Simulation summary

Within rev-vdW-DF2, Ag substituting for Rh (next to 10 Ir and 2 Rh) in Ir5Rh3 (Cmmm) (1 in 12) (remark: doubtful: it includes the strain energy of another functional's geometry) is found to have a ΔE_sub of 1.71 eV.
O substituting for F in LiWF6 (Fm-3m) (1 in 24) was studied in DFT-PBEsol, where its ΔE_sub equals -0.42 eV.
Within WC, the Al_Zn defect in La2ZnPtO6 (lanthanum zinc platinum oxide) (C2/m, No. 12) (substituted fraction x = 1/4) (remark: doubtful: it includes the strain energy of another functional's geometry) is found to have a ΔE_sub of -2.66 eV.
Within PET-MAD-S 1.6 (machine-learned potential), Si substituting for Al in Nb2CuAl3 (R-3m) (1 in 12) is found to have a ΔE_sub of 0.04 eV.
Ga substituting for Hg (2-fold site) in Hg2OCl (P-1) (1 in 16) was studied in DFT (LDA) (remark: doubtful: it includes the strain energy of another functional's geometry), where its ΔE_sub equals -1.19 eV.
Within optB88-vdW, N substituting for O (5-fold site) in CsIO3 (Pmn21) (1 in 18) (remark: doubtful: it includes the strain energy of another functional's geometry) is found to have a ΔE_sub of 4.32 eV.
The Ga_Al defect in Heusler NbCo2Al (substituted fraction x = 1/8) was studied in DFT-r2SCAN, where its ΔE_sub equals 0.45 eV.
Within DFT-r2SCAN, the Hg_In defect (next to 6 Cu and 6 In) in Cu-In compound CuIn (C2/m, No. 12) (substituted fraction x = 1/15) is found to have a ΔE_sub of 0.06 eV.
Within DFT-r2SCAN, Pb substituting for Na (site 1 of 2) in Na2AcYSe4 (P2/m) (1 in 8) is found to have a ΔE_sub of 2.69 eV.
Within SevenNet-l3i5 (machine-learned potential), the Ge_Zn defect in pyrite-type zinc peroxide (substituted fraction x = 1/8) is found to have a ΔE_sub of 0.15 eV.
Within DFT-r2SCAN, the Co_Al defect in Hf3AlN (hafnium aluminum nitride) (Cmcm, No. 63) (substituted fraction x = 1/6) is found to have a ΔE_sub of 0.92 eV.
The Sr_Rb defect in Rb2K2CdP2 (rubidium potassium cadmium phosphide) (R-3m, No. 166) (substituted fraction x = 1/8) was studied in r2SCAN+D3(BJ), where its ΔE_sub equals -0.33 eV.